{"formula": "TmH₃", "sg": "P6₃/mmc", "case": "(0001)-oriented surface, slab thickness = 12.8 Å", "xc": "SevenNet-l3i5 (machine-learned potential)", "specific surface energy [J m⁻²]": 0.8}
{"formula": "BaSnS₃", "sg": "Pnma", "case": "(001)-oriented surface, slab thickness = 7.3 Å", "xc": "MS0", "remark": "doubtful: it includes the strain energy of another functional's geometry", "specific surface energy [J m⁻²]": 0.6}
{"formula": "BaSrSbI", "sg": "R3m", "case": "(11-20)-oriented surface, slab thickness = 9.8 Å", "xc": "SevenNet-0 (machine-learned potential)", "specific surface energy [J m⁻²]": 0.4}
{"formula": "Fr₂ThI₆", "sg": "P-3m1", "case": "(10-10)-oriented surface, slab thickness = 14.5 Å", "xc": "DFT-PBEsol", "specific surface energy [J m⁻²]": 0.1}
{"formula": "Li₂TlCl₃", "sg": "Immm", "case": "(010)-oriented surface, slab thickness = 7.7 Å", "xc": "vdW-DF-C09", "specific surface energy [J m⁻²]": 0.3}
{"formula": "Cs₃F₂Cl", "sg": "P-3m1", "case": "(10-10)-oriented surface, slab thickness = 11.4 Å", "xc": "DFT-r2SCAN", "specific surface energy [J m⁻²]": 0.3}
{"formula": "ScZrZn₂", "sg": "P4/mmm", "case": "(110)-oriented surface, slab thickness = 6.9 Å", "xc": "PET-OMAD-S (machine-learned potential)", "specific surface energy [J m⁻²]": 1.5}
{"formula": "SrCaAg2", "sg": "P4/mmm", "case": "(110) surface, 8.0 Å film", "xc": "DFT (LDA)", "remark": "doubtful: it includes the strain energy of another functional's geometry", "specific surface energy [J m⁻²]": 0.8}